First-principles data

crystal, space group, system, functional, formation energy from the elements [eV atom⁻¹], measured
monoclinic manganese silicide (Mn₄Si₃), "P2₁/c, monoclinic", -, DFT-r2SCAN, -0.30, -
triclinic copper tantalum fluoride (CuTaF₈), "P-1, triclinic", ISPIN = 1, r2SCAN+rVV10, -2.67, -
monoclinic HfAg₂SiO₅, "P2₁/c, monoclinic", -, DFT-r2SCAN, -2.27, -
orthorhombic MnPtCu intermetallic, "Pmmm, orthorhombic", -, DFT-r2SCAN, -0.47, -
VSbP, Pmm2, -, r2SCAN+rVV10, -0.57, -
orthorhombic NiSi₂O₅, "Pbcm, orthorhombic", -, r2SCAN+U, -2.60, -
cubic SrSiO₃, "Pm-3m, cubic", -, DFT-r2SCAN, -2.99, SrSiO3 (C2/c): formation enthalpy = -1601 kJ/mol (298 K)
trigonal manganese indium titanium telluride (Mn₂InTiTe₅), "P3, trigonal", -, r2SCAN+rVV10, -0.58, -
hexagonal erbium yttrium copper germanide (ErY₃Cu₄Ge₄), "P6₃mc, hexagonal", -, DFT-r2SCAN, -0.76, -
V2AgAl, P4/nmm, -, DFT-r2SCAN, -0.20, -
rhombohedral barium cerium iridium oxide (Ba₄CeIr₂O₁₂), "R-3m, rhombohedral", -, DFT-r2SCAN, -2.33, -
ZrRuO4, I41md, -, DFT-HSE06, -2.24, -
orthorhombic cesium strontium yttrium arsenide (CsSr₄YAs₄), "Pmc2₁, orthorhombic", -, DFT-r2SCAN, -1.18, -
Y3MnO6, P21/c, -, r2SCAN+U, -3.41, -
AuScTe3, Cmcm, -, r2SCAN+rVV10, -0.68, -
monoclinic PtNi₂ScLa₂C₄, "Cm, monoclinic", -, DFT-r2SCAN, -0.48, -